| Formula | Space group | System | Theory | Remark | Result |
|---|---|---|---|---|---|
| GaP (F-43m) with Mg on 1.56% of the Ga sites (3.9×10²⁰ cm⁻³) | - | periodic array of neutral dopants, at the undoped r2SCAN lattice, no spin-orbit coupling | r²SCAN | not checked against measurements | relative band velocity at EF (doped/undoped, with the dopant-array band-folding correction) 0.95; Fermi-surface spectral weight of the unfolded band 93 %; Mg band character at EF 0.5 %; host band weight on the substitution site before doping (at the Fermi surface) 0.4 % |
| (CH₃)₂NNH₂* on NH-precovered Ru(0001), 9.8 NH nm⁻² | - | 1.02 nm² surface supercell | rev-vdW-DF2 | this method missed its lab check on clean surfaces; it binds differently on the clean surface | ΔΔE_ads vs. clean surface (positive = weaker binding) 1.16 eV |
| bixbyite indium sesquioxide | #206 | N substituting for O neighboring Mg substituting for In, charge +2, C1 symmetry, local vibrational mode: the highest of 2, mainly a stretch of O-N | RPBE at r2SCAN's lattice | its lab check passed, but had no case like this | ω_harm 1356 cm-1 |
| interstitial F in the subsurface of Sc-terminated ScSi(010) | - | c < a < b, 1.7 F nm⁻², lowest-energy site between 2.15 and 4.3 Å below the surface | RPBE on rescaled rev-vdW-DF2 geometries | the same calculation in rev-vdW-DF2 missed its lab check on pure metals | E_abs of F (gas ref. HF − 0.5 H₂, exothermic negative) -0.14 eV; energy referenced to fluorine adsorbed on the surface 1.92 eV |
| zinc-blende indium(III) arsenide | #216 | Al in an interstitial position, in the q = +3 charge state | r²SCAN | the host's gap nearly or wholly closes in this functional | force constant k of the Al–As stretch (4 nearest As atoms) 3.1 eV/Å²; force constant k of the Al–In stretch (6 nearest In atoms) 1.5 eV/Å² |
| H-passivated 4H-SiC(0001), one H per surface Si, after H→I exchange of 12.2 atoms per nm² | - | removal of one surface atom as SiI4(g), surface unit cell of 0.98 nm² | rev-vdW-DF2//r2SCAN+rVV10 | not checked against measurements; a rebuilt layer, which a real surface needn't reach; an upper bound; on the hexagonally stacked one of this polytype's two terraces | minimum removal energy over the sites sampled, any ligands coming from the surface -0.01 eV |
| the reaction Ni(CH2CHCH2)2* + H* → Ni(CH2CHCH2)* + CH3CHCH2* on Al/Ni-terminated NiAl(110) precovered with 10.7 H per nm² | - | 0.94 nm² cell | optB88-vdW//rev-vdW-DF2 | the same calculation in rev-vdW-DF2 missed its lab check on clean surfaces' barriers; the layer rearranges into a higher form than its reference, and a lower one may exist | transition-state energy relative to the separately adsorbed reactants 1.00 eV |
| amorphous In-Ga-Zn oxide (In:Ga:Zn = 3:1:2) | - | Ga atom (bonded to 4 O; to 5 O without the defect; 1.96 Å from the defect) at an O vacancy (charge +2; the missing O was bonded to 2 In, 1 Ga and 1 Zn; nearest metals In at 1.9 Å, Ga at 2.0 Å, In at 2.6 Å, In at 2.9 Å and Zn at 3.2 Å) | LAK on r2SCAN geometries | such values missed their lab check; a learned potential made the glass; includes a lasting rearrangement of the glass | ⁷¹Ga quadrupole coupling C_Q (eQV_zz/h) 19.9 MHz |
| (0001) surface of β-Si₃N₄ bearing 6.0 NH₂ and 6.0 NH per square nanometer | - | band of the antisymmetric N-H stretch of weakly hydrogen-bonded NH2 bonded to Hf and Si (2 modes per cell) at the reacting site after the step N-HfCl3* + N2H4 → N-HfCl2(NHNH2)* + HCl (earlier: HfCl4 binds at N-H and loses Cl as HCl), 1.5 nm² supercell | r2SCAN+rVV10 | such values missed their lab check in r2SCAN+rVV10; the product may have lower forms | ω_harm (lowest mode of the band) 3531 cm-1; upper end of the band's harmonic frequency range 3565 cm-1 |
| indium zinc oxide (amorphous, 1 In per 5 Zn) | - | O atom (bonded to 1 In and 3 Zn; 3.59 Å from the defect) at an O vacancy holding one H (charge -1; as H on metal; the missing O was bonded to 2 In and 2 Zn; nearest metals Zn at 1.8 Å, Zn at 2.0 Å, In at 2.3 Å, In at 2.7 Å and Zn at 3.4 Å) | r²SCAN | such values missed their lab check; a learned potential made the glass; it may ionize in a larger cell; metals trap two of the electrons, and in HSE06 such forms are almost never as stable as charge +1 | oxygen-17 quadrupolar coupling C_Q 2.71 MHz; η (EFG) 0.53 |
| carbon | #227 | O on a lattice site neighboring Mg on a lattice site, charge -1, spin 1/2, about Cs symmetry, nucleus: C with 4 C at 1.53 to 1.55 Å, 2.32 Å from the atom with the most spin, mean of 2 alike | r2SCAN on HSE06 geometries | in a test radical the isotropic part was over 25% off the all-electron value | isotropic HFCC for ¹³C 46.9 MHz; anisotropic ¹³C HFC A_aniso (A∥ = A_iso + 2A_aniso) 5.06 MHz |
| gallium zinc oxide (amorphous, 1 Ga per 1 Zn) | - | O atom (bonded to 2 Ga and 1 Zn; 1.95 Å from the defect) at interstitial H (charge -1; as a hydroxyl; nearest metals Zn at 2.5 Å, Ga at 2.6 Å, Ga at 2.6 Å, Zn at 2.7 Å and Zn at 2.9 Å) | HSE06 on r2SCAN geometries | such values missed their lab check; a learned potential made the glass; metals trap two of the electrons; the sign means little, as η is near 1 | oxygen-17 quadrupolar coupling C_Q 4.77 MHz |
| ordered ZnSe₀.₂₅S₀.₇₅ | #215 | Sn substituting for Zn, alloy with ordered site occupancies | HSE | a charge may not be stable | emission FWHM at 300 K for hole capture in charge state 0 0.44 eV |
| pristine (010) surface of β-Ga₂O₃ | - | ordered monolayer of the carboxylic acid C7H6O2 (R-COOH → RCOO* + H*, R = phenyl, H* on a surface anion), packing density 2.91 molecules/nm², 2 per supercell | BEEF-vdW on rev-vdW-DF2 geometries | this kind of calculation missed its lab check; such changes were mostly too negative | coating-induced work function change Δφ from the vacuum level shift under flat-band conditions -2.18 eV |
| a free-standing (011) film of 8 cation layers cut from polar orthorhombic (Pca21) Hf0.5Zr0.5O2 | - | polar axis c, Hf and Zr in alternate planes, at -3% biaxial strain, with 1 × (OH⁻ added on the positive face and H⁺ added on the negative face) per 35 Å² cell | r2SCAN on r2SCAN+rVV10 geometries | not checked against measurements; the bare film is only metastable; it may have no barrier to the lower form; only metastable | formation energy per pair of surface charges from the clean film and H₂O (negative when energetically favoured) -4.287 eV |
| gaseous NbCl5(NHMe2)⁻ | - | doublet, anion of: pentachloro(dimethylamine)niobium | ωB97X-D3(BJ) | - | net atomic charge of niobium in the Hirshfeld scheme 0.56 e; lowest Hirshfeld partial charge on any Cl atom -0.36 e; most positive Hirshfeld charge on a single Cl atom -0.28 e; Hirshfeld charge of the dimethylamine ligand 0.04 e; net Hirshfeld spin population at the Nb site 0.80; lowest Hirshfeld spin population among the chlorine atoms 0.00 |